Simulation summary

BeSiO3 (space group Ibam) by HSE06 hybrid DFT → formation energy -2.9 eV per atom